Task: estimate the DFT (r2SCAN) result for the (10-11) surface of Fe3Ga2 in R-3m (6.7 Å film).
Answer: average DOS within approximately ±0.2 eV of the Fermi level 0.408 states/eV per atom, spin polarization ratio near the Fermi energy -13.42 % and largest local spin magnetic moment μ$_{spin}$ 2.991 μ_B

Task: estimate the DFT-LDA result for FePdNi$_{4}$ in C2/m.
Answer: average DOS within approximately ±0.2 eV of the Fermi level 0.949 states/eV per atom, spin polarization ratio near the Fermi energy -66.10 % and largest local spin magnetic moment μ$_{spin}$ 2.837 μ_B

Task: estimate the DFT (PBEsol) result for the (110) surface of RhPtNiAl3 in P4mm (4.1 Å film).
Answer: average DOS within approximately ±0.2 eV of the Fermi level 0.683 states/eV per atom

Task: estimate the r2SCAN+rVV10+SOC result for HfAg$_{3}$ in P4/nmm.
Answer: average DOS within approximately ±0.2 eV of the Fermi level 0.339 states/eV per atom

Task: estimate the DFT (PBEsol) result for HfTa$_{2}$MoC$_{3}$ in R3m.
Answer: average DOS within approximately ±0.2 eV of the Fermi level 0.224 states/eV per atom, Hill-averaged shear modulus G$_{H}$ 155.1 GPa, aggregate Young's modulus Y (VRH) 394.1 GPa, elastic stiffness constant C$_{11}$ 503.9 GPa, elastic stiffness constant C$_{12}$ 174.9 GPa and elastic stiffness constant C$_{13}$ 170.2 GPa

Q: What does hybrid DFT (HSE06) give for a CoPt$_{4}$Cu$_{5}$(100) slab in P$\bar{1}$ (8.5 Å film)?
A: The average DOS within approximately ±0.2 eV of the Fermi level is 0.294 states/eV per atom, the spin polarization ratio near the Fermi energy is -2.60 % and the largest local spin magnetic moment μ$_{spin}$ is 2.526 μ_B.

Task: estimate the hybrid DFT (HSE06) result for a Nb$_{4}$Ru$_{5}$Co(100) slab in C2/m (13.3 Å film).
Answer: average DOS within approximately ±0.2 eV of the Fermi level 0.488 states/eV per atom

Task: estimate the WC result for a Mo$_{4}$Rh$_{5}$Zn(110) slab in P4/mmm (7.7 Å film).
Answer: average DOS within approximately ±0.2 eV of the Fermi level 1.038 states/eV per atom

Q: What does BEEF-vdW give for a (10-11) film of V7Co6 (about 8 Å thick, with Rh for the outermost Co) (remark: doubtful: the cells may differ in a second way, such as a distortion that only some of them made, so their differences needn't come from the stated change)?
A: The average DOS within approximately ±0.2 eV of the Fermi level is 1.333 states/eV per atom, the spin polarization ratio near the Fermi energy is -6.20 % and the largest local spin magnetic moment μ$_{spin}$ is 1.304 μ_B.

Task: estimate the HISS result for Ti$_{8}$In in I4/mmm.
Answer: average DOS within approximately ±0.2 eV of the Fermi level 0.501 states/eV per atom

Q: What does HISS give for a HfZr$_{5}$In$_{4}$(110) slab in P4/mmm (6.6 Å film)?
A: The average DOS within approximately ±0.2 eV of the Fermi level is 0.839 states/eV per atom.

Q: What does hybrid DFT (HSE06) give for a MgZnGa(010) slab in C2/m (8.5 Å film) (remark: doubtful)?
A: The average DOS within approximately ±0.2 eV of the Fermi level is 0.376 states/eV per atom.

Task: estimate the WC result for the (110) surface of PdNiSb in F-43m (6.2 Å film).
Answer: average DOS within approximately ±0.2 eV of the Fermi level 0.870 states/eV per atom

Q: What does MS-B86bl give for SrPt2Ge in P63/mmc?
A: The average DOS within approximately ±0.2 eV of the Fermi level is 0.472 states/eV per atom.

Task: estimate the WC result for a Fe$_{3}$In(10$\bar{1}$0) slab in P6$_{3}$/mmc (9.3 Å film).
Answer: average DOS within approximately ±0.2 eV of the Fermi level 0.932 states/eV per atom, spin polarization ratio near the Fermi energy -39.40 % and largest local spin magnetic moment μ$_{spin}$ 2.498 μ_B

Q: What does hybrid DFT (HSE06) give for a (010) film of ScAu5 (about 8 Å thick, with Cu for the outermost Au) (remark: doubtful)?
A: The average DOS within approximately ±0.2 eV of the Fermi level is 0.382 states/eV per atom.

Task: estimate the DFT (r2SCAN) result for a Hf$_{6}$AuAs$_{2}$(10$\bar{1}$0) slab in P$\bar{6}$2m (12.8 Å film).
Answer: average DOS within approximately ±0.2 eV of the Fermi level 0.833 states/eV per atom

Task: estimate the DFT (r2SCAN) result for a Fe$_{8}$Ir(100) slab in I4/mmm (8.5 Å film).
Answer: average DOS within approximately ±0.2 eV of the Fermi level 0.724 states/eV per atom, spin polarization ratio near the Fermi energy -59.50 % and largest local spin magnetic moment μ$_{spin}$ 3.263 μ_B

Q: What does SG4 give for a BaCu(11$\bar{2}$0) slab in R$\bar{3}$m (6.6 Å film)?
A: The average DOS within approximately ±0.2 eV of the Fermi level is 0.793 states/eV per atom.

Task: estimate the MS-PBEl result for the (11-20) surface of SrMgZn2Si2 in P-3m1 (6.3 Å film).
Answer: average DOS within approximately ±0.2 eV of the Fermi level 0.493 states/eV per atom

Task: estimate the r2SCAN+SOC result for a PdAg$_{5}$(010) slab in Cmmm (12.0 Å film).
Answer: average DOS within approximately ±0.2 eV of the Fermi level 0.260 states/eV per atom

Task: estimate the DFT (PBEsol) result for a (100)-oriented film of CaAu$_{2}$Si$_{2}$ (about 11 Å thick, with Ni for the outermost Au).
Answer: average DOS within approximately ±0.2 eV of the Fermi level 0.504 states/eV per atom

Task: estimate the DFT-LDA result for a Zr$_{3}$Co$_{2}$Ga$_{4}$(110) slab in C2/m (14.9 Å film).
Answer: average DOS within approximately ±0.2 eV of the Fermi level 0.699 states/eV per atom

Task: estimate the DFT (r2SCAN) result for a Pd$_{2}$NiAu$_{3}$Sn$_{6}$(100) slab in C2/m (10.8 Å film).
Answer: average DOS within approximately ±0.2 eV of the Fermi level 0.482 states/eV per atom

Q: What does HSE12s give for the (0001) surface of Ni3In in P63/mmc (4.2 Å film)?
A: The average DOS within approximately ±0.2 eV of the Fermi level is 0.328 states/eV per atom, the spin polarization ratio near the Fermi energy is -10.75 % and the largest local spin magnetic moment μ$_{spin}$ is 0.998 μ_B.

Task: estimate the DFT (PBEsol) result for a MoIr(101) slab in P4/mmm (8.9 Å film).
Answer: average DOS within approximately ±0.2 eV of the Fermi level 0.855 states/eV per atom

Task: estimate the DFT (PBEsol) result for TiNb2Mo3 in Amm2.
Answer: average DOS within approximately ±0.2 eV of the Fermi level 0.967 states/eV per atom, Hill-averaged shear modulus G$_{H}$ 66.10 GPa, aggregate Young's modulus Y (VRH) 179.7 GPa, ν (Hill average) 0.359, longitudinal sound velocity v$_{l}$ (polycrystalline) 5.778 km s⁻¹ and isotropic aggregate V$_{S}$ 2.711 km s⁻¹

Q: What does DFT (PBEsol) give for a RuNiCu$_{2}$(11$\bar{2}$0) slab in R3m (6.4 Å film)?
A: The average DOS within approximately ±0.2 eV of the Fermi level is 1.053 states/eV per atom, the spin polarization ratio near the Fermi energy is -11.06 % and the largest local spin magnetic moment μ$_{spin}$ is 0.394 μ_B.

Q: What does r2SCAN+D3(BJ) give for a HfNbIn(110) slab in I4mm (22.6 Å film)?
A: The average DOS within approximately ±0.2 eV of the Fermi level is 1.157 states/eV per atom.

Q: What does hybrid DFT (HSE06) give for YSc$_{2}$Cu in Cmcm?
A: The average DOS within approximately ±0.2 eV of the Fermi level is 0.585 states/eV per atom.

Q: What does DFT (PBEsol) give for a Co$_{4}$CuGa$_{5}$(110) slab in P4/mmm (4.0 Å film)?
A: The average DOS within approximately ±0.2 eV of the Fermi level is 1.388 states/eV per atom and the largest local spin magnetic moment μ$_{spin}$ is 0.909 μ_B.

Q: What does hybrid DFT (HSE06) give for a Sn$_{2}$Si$_{7}$C(11$\bar{2}$0) slab in R3m (7.7 Å film)?
A: The average DOS within approximately ±0.2 eV of the Fermi level is 0.236 states/eV per atom.